Simulation summary

LiBe2As2 [P-3m1] by PBEsol, harmonic → lowest zone-centre optic phonon wavenumber calculated with PBEsol (negative when imaginary) 119 cm^-1, PBEsol wavenumber of the highest mode at q = 0 with no LO-TO correction 499 cm^-1, min ω_ph(q) over cell-doubling q (PBEsol, < 0 if imaginary) 48 cm^-1, PBEsol frequency of the most unstable phonon mode (negative, or 0 if no mode is unstable) 0 cm^-1, PBEsol highest phonon frequency ω_max 543 cm^-1, average phonon frequency (PBEsol) 279 cm^-1
LiHgBi [F-43m] by PBEsol, harmonic → lowest zone-centre optic phonon wavenumber calculated with PBEsol (negative when imaginary) 100 cm^-1, PBEsol wavenumber of the highest mode at q = 0 with no LO-TO correction 183 cm^-1, min ω_ph(q) over cell-doubling q (PBEsol, < 0 if imaginary) 22 cm^-1, PBEsol frequency of the most unstable phonon mode (negative, or 0 if no mode is unstable) 0 cm^-1, PBEsol highest phonon frequency ω_max 228 cm^-1, average phonon frequency (PBEsol) 112 cm^-1
PtAu2 [I4/mmm], element: Au by PBEsol, harmonic → lowest zone-centre optic phonon wavenumber calculated with PBEsol (negative when imaginary) 81 cm^-1, PBEsol wavenumber of the highest mode at q = 0 with no LO-TO correction 154 cm^-1, min ω_ph(q) over cell-doubling q (PBEsol, < 0 if imaginary) 41 cm^-1, PBEsol frequency of the most unstable phonon mode (negative, or 0 if no mode is unstable) 0 cm^-1, PBEsol highest phonon frequency ω_max 171 cm^-1, average phonon frequency (PBEsol) 104 cm^-1
Rb2NaZn3P3 [P-62m], element: Na by PBEsol, harmonic → lowest zone-centre optic phonon wavenumber calculated with PBEsol (negative when imaginary) 49 cm^-1, PBEsol wavenumber of the highest mode at q = 0 with no LO-TO correction 376 cm^-1, min ω_ph(q) over cell-doubling q (PBEsol, < 0 if imaginary) 37 cm^-1, PBEsol frequency of the most unstable phonon mode (negative, or 0 if no mode is unstable) 0 cm^-1, PBEsol highest phonon frequency ω_max 376 cm^-1, average phonon frequency (PBEsol) 158 cm^-1
MgNi2Sb [Fm-3m], element: Sb by PBEsol, harmonic → lowest zone-centre optic phonon wavenumber calculated with PBEsol (negative when imaginary) 109 cm^-1, PBEsol wavenumber of the highest mode at q = 0 with no LO-TO correction 284 cm^-1, min ω_ph(q) over cell-doubling q (PBEsol, < 0 if imaginary) 45 cm^-1, PBEsol frequency of the most unstable phonon mode (negative, or 0 if no mode is unstable) 0 cm^-1, PBEsol highest phonon frequency ω_max 292 cm^-1, average phonon frequency (PBEsol) 159 cm^-1
Zr2RuSi2 [P4/mbm] by PBEsol, harmonic → lowest zone-centre optic phonon wavenumber calculated with PBEsol (negative when imaginary) 69 cm^-1, PBEsol wavenumber of the highest mode at q = 0 with no LO-TO correction 447 cm^-1, min ω_ph(q) over cell-doubling q (PBEsol, < 0 if imaginary) 79 cm^-1, PBEsol frequency of the most unstable phonon mode (negative, or 0 if no mode is unstable) 0 cm^-1, PBEsol highest phonon frequency ω_max 456 cm^-1, average phonon frequency (PBEsol) 238 cm^-1
IrZn [P-6m2], element: Zn by PBEsol, harmonic → lowest zone-centre optic phonon wavenumber calculated with PBEsol (negative when imaginary) 125 cm^-1, PBEsol wavenumber of the highest mode at q = 0 with no LO-TO correction 257 cm^-1, min ω_ph(q) over cell-doubling q (PBEsol, < 0 if imaginary) 69 cm^-1, PBEsol frequency of the most unstable phonon mode (negative, or 0 if no mode is unstable) 0 cm^-1, PBEsol highest phonon frequency ω_max 257 cm^-1, average phonon frequency (PBEsol) 149 cm^-1
LiMn2FeO6 [R3] by PBEsol, harmonic → lowest zone-centre optic phonon wavenumber calculated with PBEsol (negative when imaginary) 202 cm^-1, PBEsol wavenumber of the highest mode at q = 0 with no LO-TO correction 683 cm^-1, min ω_ph(q) over cell-doubling q (PBEsol, < 0 if imaginary) 134 cm^-1, PBEsol frequency of the most unstable phonon mode (negative, or 0 if no mode is unstable) 0 cm^-1, PBEsol highest phonon frequency ω_max 686 cm^-1, average phonon frequency (PBEsol) 386 cm^-1
rock-salt NdN by PBEsol, harmonic → lowest zone-centre optic phonon wavenumber calculated with PBEsol (negative when imaginary) -100 cm^-1, PBEsol wavenumber of the highest mode at q = 0 with no LO-TO correction -100 cm^-1, min ω_ph(q) over cell-doubling q (PBEsol, < 0 if imaginary) 99 cm^-1, PBEsol frequency of the most unstable phonon mode (negative, or 0 if no mode is unstable) -100 cm^-1, PBEsol highest phonon frequency ω_max 518 cm^-1
LiPF6 [R-3] by PBEsol, harmonic → lowest zone-centre optic phonon wavenumber calculated with PBEsol (negative when imaginary) 73 cm^-1, PBEsol wavenumber of the highest mode at q = 0 with no LO-TO correction 794 cm^-1, min ω_ph(q) over cell-doubling q (PBEsol, < 0 if imaginary) 69 cm^-1, PBEsol frequency of the most unstable phonon mode (negative, or 0 if no mode is unstable) 0 cm^-1, PBEsol highest phonon frequency ω_max 911 cm^-1, average phonon frequency (PBEsol) 391 cm^-1
BaSnH [Cmcm] by PBEsol, harmonic → lowest zone-centre optic phonon wavenumber calculated with PBEsol (negative when imaginary) 52 cm^-1, PBEsol wavenumber of the highest mode at q = 0 with no LO-TO correction 799 cm^-1, min ω_ph(q) over cell-doubling q (PBEsol, < 0 if imaginary) 25 cm^-1, PBEsol frequency of the most unstable phonon mode (negative, or 0 if no mode is unstable) 0 cm^-1, PBEsol highest phonon frequency ω_max 829 cm^-1, average phonon frequency (PBEsol) 296 cm^-1
CsRbCoH5 [P21/m] by PBEsol, harmonic → lowest zone-centre optic phonon wavenumber calculated with PBEsol (negative when imaginary) 38 cm^-1, PBEsol wavenumber of the highest mode at q = 0 with no LO-TO correction 1853 cm^-1, min ω_ph(q) over cell-doubling q (PBEsol, < 0 if imaginary) 21 cm^-1, PBEsol frequency of the most unstable phonon mode (negative, or 0 if no mode is unstable) 0 cm^-1, PBEsol highest phonon frequency ω_max 1867 cm^-1, average phonon frequency (PBEsol) 669 cm^-1